First-principles data

Calculations on In$_{3}$ZnBa [I4mm] with HISS (remark: without LO-TO splitting) yield a highest-frequency Γ mode without LO–TO splitting of 176 cm-1. With r2SCAN+D3(BJ), we obtain for B-type yttrium sesquioxide ([100], [010] shear strain component = +3.38%) an average high-frequency dielectric constant of 4.038 and a mean long-wavelength refractive index of 2.010. As measured, unstrained Y2O3 (B, C2/m) has a refractive index of 1.97 (at 589 nm). As measured, unstrained Y2O3 (Ia-3) has an electronic permittivity of 3.64. With r2SCAN, we obtain for PNO [P3$_{2}$] a volume per atom of 11 Å3/atom. With r2SCAN, we obtain for KVBr6 [C2/m] a calculated VBM–CBM gap of 0.5 eV. Calculations on ordered Cs$_{0.5}$Rb$_{1.5}$CuO$_{2}$ [Amm2] with r2SCAN+rVV10 yield a maximum atom-resolved spin moment of 0.417 μ_B. Calculations on PbHgCa$_{2}$ [Fm-3m] with HSE06 yield a lowest zone-center optical phonon frequency (negative if imaginary) of 45.79 cm-1. With HLE17, we obtain for CoInK$_{2}$O$_{4}$ [Cm] a net magnetization of 0.0 μ_B/atom. Calculations on ordered In$_{0.8}$Al$_{0.2}$Sb$_{0.6}$As$_{0.4}$ [Imm2] with SevenNet-0 (machine-learned potential) yield a volume per atom of 32 Å3/atom.